DFT results

[DFT-r2SCAN] AlCdPSe (R3m): crystallographic density Dx = 4.323 g/cc, avg. NN distance rNN = 2.441 Å, unit-cell edge length a = 4.019 Å, c-axis lattice parameter = 20.55 Å, average distance from the Cd site to its 4 nearest neighbors = 2.604 Å
[DFT-r2SCAN] Ba2BiGaO6 (Fm-3m): crystallographic density Dx = 7.716 g/cc, avg. NN distance rNN = 2.199 Å, unit-cell edge length a = 8.238 Å, average distance from the Ga site to its 6 nearest neighbors = 2.007 Å
[DFT-r2SCAN] AlGaInP4Y (Pm): crystallographic density Dx = 3.643 g/cc, avg. NN distance rNN = 2.433 Å, unit-cell edge length a = 5.728 Å, b-axis lattice constant = 4.040 Å, c-axis lattice parameter = 8.359 Å, conventional unit cell angle β = 90.03 degrees
[DFT-PBEsol] Au6P3SeTe2 (Cm): crystallographic density Dx = 11.18 g/cc, avg. NN distance rNN = 2.520 Å, b-axis lattice constant = 10.81 Å, c-axis lattice parameter = 6.504 Å, conventional unit cell angle β = 112.5 degrees, d_avg (P site to first-shell neighbours) = 2.629 Å
[DFT-PBEsol] GeSnV6 (Pm-3): crystallographic density Dx = 7.440 g/cc, avg. NN distance rNN = 2.372 Å, unit-cell edge length a = 4.805 Å, average distance from the Sn site to its 12 nearest neighbors = 2.717 Å
[DFT-r2SCAN] AlAs3Ga3N (Amm2): crystallographic density Dx = 5.009 g/cc, avg. NN distance rNN = 2.216 Å, unit-cell edge length a = 3.822 Å, b-axis lattice constant = 7.642 Å, c-axis lattice parameter = 10.78 Å, average distance from the N site to its 4 nearest neighbors = 2.127 Å
[DFT-r2SCAN] BaN2Sn (P4/nmm): crystallographic density Dx = 6.594 g/cc, avg. NN distance rNN = 2.228 Å, unit-cell edge length a = 4.109 Å, c-axis lattice parameter = 8.472 Å, average distance from the Sn site to its 5 nearest neighbors = 2.186 Å
[DFT-r2SCAN] gallia (R-3): crystallographic density Dx = 6.169 g/cc, avg. NN distance rNN = 1.910 Å, unit-cell edge length a = 5.024 Å, c-axis lattice parameter = 13.85 Å, average distance from the Ga site to its 6 nearest neighbors = 2.008 Å; vs measured: Ga2O3 (α, corundum, R-3c): density 6.4666 g/cm³
[r²SCAN+D3(BJ)] O5STi3 (P31m): crystallographic density Dx = 3.392 g/cc, avg. NN distance rNN = 2.009 Å, unit-cell edge length a = 5.259 Å, c-axis lattice parameter = 5.225 Å, mean separation ⟨d⟩ between sulfur and its 3 closest neighbors = 2.424 Å, mean separation ⟨d⟩ between oxygen and its 3 closest neighbors = 1.963 Å
[DFT-HSE06] CdN2Si (I-42d): crystallographic density Dx = 5.973 g/cc, avg. NN distance rNN = 1.878 Å, unit-cell edge length a = 4.785 Å, c-axis lattice parameter = 8.184 Å, average distance from the Cd site to its 4 nearest neighbors = 2.269 Å
[DFT-PBEsol] CaSe4W (I41/a): crystallographic density Dx = 5.576 g/cc, avg. NN distance rNN = 2.442 Å, unit-cell edge length a = 6.400 Å, c-axis lattice parameter = 15.70 Å, mean nearest-neighbor distance dNN(Se) = 2.324 Å
[DFT-r2SCAN] CsInO4RbSc (P2/m): crystallographic density Dx = 5.771 g/cc, avg. NN distance rNN = 2.377 Å, unit-cell edge length a = 5.778 Å, b-axis lattice constant = 3.338 Å, c-axis lattice parameter = 6.892 Å, conventional unit cell angle β = 106.8 degrees
[DFT-r2SCAN] HfPdNiGa (F-43m): crystallographic density Dx = 11.42 g/cc, avg. NN distance rNN = 2.692 Å, unit-cell edge length a = 6.218 Å, average distance from the Ni site to its 8 nearest neighbors = 2.692 Å
[DFT-r2SCAN] AlTiY (P4/nmm): crystallographic density Dx = 3.984 g/cc, avg. NN distance rNN = 2.883 Å, unit-cell edge length a = 4.167 Å, c-axis lattice parameter = 7.862 Å, average distance from the Ti site to its 8 nearest neighbors = 2.872 Å
[DFT-r2SCAN] Mg2S4SeZn3 (R3m): crystallographic density Dx = 3.502 g/cc, avg. NN distance rNN = 2.371 Å, unit-cell edge length a = 3.924 Å, c-axis lattice parameter = 48.21 Å, average distance from the Mg site to its 4 nearest neighbors = 2.444 Å
[DFT-PBEsol] cadmium(II) selenide (P63/mmc): crystallographic density Dx = 6.997 g/cc, avg. NN distance rNN = 2.832 Å, unit-cell edge length a = 3.993 Å, c-axis lattice parameter = 6.580 Å, shortest interatomic distance involving Cd = 2.832 Å; vs measured: CdSe (P63mc): density 5760 kg/m³
[DFT-r2SCAN] Al2Ru (Pnma): crystallographic density Dx = 6.204 g/cc, avg. NN distance rNN = 2.560 Å, unit-cell edge length a = 5.043 Å, b-axis lattice constant = 4.133 Å, c-axis lattice parameter = 7.962 Å, shortest interatomic distance involving Ru = 2.542 Å; vs measured: Al2Ru (Fddd): density 6.206 g/cm³ (X-ray)
[DFT-HSE06] CsHgLiS2 (I-4m2): crystallographic density Dx = 5.127 g/cc, avg. NN distance rNN = 2.801 Å, unit-cell edge length a = 4.269 Å, c-axis lattice parameter = 14.38 Å, average distance from the S site to its 4 nearest neighbors = 2.573 Å
[r²SCAN+D3(BJ)] Ga2O11Si3Sn (P1): crystallographic density Dx = 3.755 g/cc, avg. NN distance rNN = 1.681 Å, unit-cell edge length a = 5.251 Å, b-axis lattice constant = 5.289 Å, c-axis lattice parameter = 9.429 Å, average distance from the Ga site to its 5 nearest neighbors = 1.922 Å
[DFT-r2SCAN] La6O2Pb3 (I4/mmm): crystallographic density Dx = 7.554 g/cc, avg. NN distance rNN = 2.730 Å, unit-cell edge length a = 4.941 Å, c-axis lattice parameter = 26.78 Å, d_avg (Pb site to first-shell neighbours) = 3.459 Å
[DFT-r2SCAN] MgScB4 (Pmma), 2 + 2 superlattice: crystallographic density Dx = 3.179 g/cc, avg. NN distance rNN = 2.024 Å, unit-cell edge length a = 5.392 Å, b-axis lattice constant = 3.520 Å, c-axis lattice parameter = 6.193 Å, mean separation ⟨d⟩ between magnesium and its 12 closest neighbors = 2.510 Å
[DFT-r2SCAN] RbLiCdSeS (C2221): crystallographic density Dx = 4.062 g/cc, avg. NN distance rNN = 2.774 Å, unit-cell edge length a = 6.046 Å, b-axis lattice constant = 14.14 Å, c-axis lattice parameter = 6.040 Å, mean separation ⟨d⟩ between sulfur and its 4 closest neighbors = 2.541 Å
[DFT-r2SCAN] InPd3Pt4 (I4/mmm): crystallographic density Dx = 16.19 g/cc, avg. NN distance rNN = 2.778 Å, unit-cell edge length a = 3.939 Å, c-axis lattice parameter = 16.06 Å, average distance from the In site to its 12 nearest neighbors = 2.817 Å
[DFT-PBEsol] NdRuSi3 (I4mm): crystallographic density Dx = 6.426 g/cc, avg. NN distance rNN = 2.474 Å, unit-cell edge length a = 4.144 Å, c-axis lattice parameter = 9.918 Å, average distance from the Ru site to its 5 nearest neighbors = 2.337 Å
[DFT-r2SCAN] MgPd6Ta (P4/mmm): crystallographic density Dx = 11.54 g/cc, avg. NN distance rNN = 2.748 Å, unit-cell edge length a = 3.938 Å, c-axis lattice parameter = 7.832 Å, average distance from the Ta site to its 12 nearest neighbors = 2.752 Å
[DFT-r2SCAN] MoNb4W (P-3m1): crystallographic density Dx = 10.54 g/cc, avg. NN distance rNN = 2.795 Å, unit-cell edge length a = 4.563 Å, c-axis lattice parameter = 5.690 Å, average distance from the W site to its 8 nearest neighbors = 2.807 Å
[DFT-r2SCAN] BaSrWAlO6 (F-43m): crystallographic density Dx = 7.338 g/cc, avg. NN distance rNN = 2.108 Å, unit-cell edge length a = 7.837 Å, mean separation ⟨d⟩ between barium and its 12 closest neighbors = 2.771 Å, mean separation ⟨d⟩ between strontium and its 12 closest neighbors = 2.771 Å
[DFT-r2SCAN] Al2Fe9Zn (P-3m1): crystallographic density Dx = 7.125 g/cc, avg. NN distance rNN = 2.572 Å, unit-cell edge length a = 5.152 Å, c-axis lattice parameter = 6.307 Å, mean separation ⟨d⟩ between zinc and its 12 closest neighbors = 2.574 Å, mean separation ⟨d⟩ between aluminum and its 12 closest neighbors = 2.576 Å
[DFT-r2SCAN] CuGeSiTi (P4/nmm): crystallographic density Dx = 6.162 g/cc, avg. NN distance rNN = 2.507 Å, unit-cell edge length a = 3.641 Å, c-axis lattice parameter = 8.625 Å, average distance from the Ti site to its 12 nearest neighbors = 2.772 Å
[rVV10] MoSe2Te2W (P-6m2): crystallographic density Dx = 8.039 g/cc, avg. NN distance rNN = 2.671 Å, unit-cell edge length a = 3.468 Å, c-axis lattice parameter = 13.74 Å, average distance from the Mo site to its 6 nearest neighbors = 2.743 Å
[DFT-r2SCAN] AgZn2InO4 (I-42m): crystallographic density Dx = 6.296 g/cc, avg. NN distance rNN = 2.033 Å, unit-cell edge length a = 4.758 Å, c-axis lattice parameter = 9.728 Å, average distance from the O site to its 4 nearest neighbors = 2.085 Å
[DFT-r2SCAN] BGaIn4P6 (C222): crystallographic density Dx = 4.559 g/cc, avg. NN distance rNN = 2.325 Å, unit-cell edge length a = 5.560 Å, b-axis lattice constant = 17.09 Å, c-axis lattice parameter = 5.565 Å, d_avg (P site to first-shell neighbours) = 2.368 Å